Within HSE06, a freestanding sheet of C (+2.4% biaxial strain in its plane) is found to have a computed band gap of 0.00 eV. defect chalcopyrite HgGa2Se4 (+1.5% uniaxial strain along [001], other dimensions held) was studied in CHGNet 0.3.0+D3(BJ) (machine-learned potential), where its total energy per atom referenced to zero strain equals 0.941 meV/atom and its σ_uniaxial (tensile > 0) equals 0.792 GPa.